Computed values

Within DFT-PBEsol, monoclinic Cu2SSnTe2 [Cc, #9] is found to have a Cu2SnS3–Cu2SnTe3 mixing energy (Cc endmembers as reference) of 15.78 meV per atom.